{"formula": "ordered Hf0.75Ti0.25Se2", "sg": "P-3m1, No. 164", "case": "Br on the Se site (site 3 of 4), 1 in 24", "xc": "r²SCAN+D3(BJ)", "remark": "doubtful", "unit cell dimension c [Å]": 24.69}
{"formula": "HfSiGe5C7", "sg": "Cm, No. 8", "xc": "GFN1-xTB (tight binding)", "effective mass of electrons [m₀]": 1.24}
{"formula": "Al5Cu5Ag2", "sg": "P3m1, No. 156", "case": "neutral Cu-on-Al antisite defect (site 5 of 5), 48-atom cell, from the pure elements", "xc": "OFR2", "remark": "doubtful: it includes the strain energy of another functional's geometry", "defect formation enthalpy ΔH_f [eV]": -0.45}
{"formula": "GaCoRuTa", "sg": "F-43m, No. 216", "xc": "r²SCAN", "unit-cell parameter a [Å]": 6.060}
{"formula": "TlScGeCl6", "case": "film, in (11-20) orientation,, about 10 Å thick (on the ordered crystal's own axes), with I for the outermost Cl", "xc": "vdW-DF3-opt2", "ionization potential [eV]": 6.70}
{"formula": "Ag2CaC2O6", "sg": "R-3, No. 148", "xc": "HLE17", "computed maximum gap around the Fermi energy [eV]": 3.027, "computed energy gap between occupied and unoccupied states [eV]": 3.027}
{"formula": "Fe2MnB", "sg": "I-4, No. 82", "xc": "HSE", "DOS near E_F (about ±0.4 eV) [states/eV per atom]": 0.296, "spin polarization near the Fermi level [%]": -27.56, "maximum local spin moment [μB]": 3.349}
{"formula": "Mg2GeO4", "sg": "Fddd", "case": "(001) surface, 13.5 Å film", "xc": "HSE", "computed band gap [eV]": 4.67, "measured": "Mg2GeO4 (spinel, Fd-3m): optical gap 5.1 eV (film, spectroscopic ellipsometry)"}
{"formula": "lutetium(III) fluoride", "sg": "Pm-3m, No. 221", "case": "neutral vacant Lu site, 32-atom cell, Lu-rich", "xc": "GGA-PBEsol", "defect formation enthalpy ΔH_f [eV]": 19.42}
{"formula": "NbPd2", "sg": "Immm", "case": "Cd substituting for Pd, 1 in 18", "xc": "GGA-PBEsol", "DOS near E_F (about ±0.4 eV) [states/eV per atom]": 0.611}
{"formula": "CuPdHf(100) slab", "sg": "I4mm, No. 107", "case": "8.4 Å film", "xc": "GGA-PBEsol", "workfunction [eV]": 4.14}
{"formula": "Ni8Ru", "sg": "I4/mmm, No. 139", "case": "neutral vacant Ni site (next to 10 Ni and 2 Ru), 27-atom cell", "xc": "PBEsol+DMFT", "largest screened d-shell local moment in the paramagnetic phase [μB]": 0.563, "maximum instantaneous local moment of a d shell [μB]": 1.629}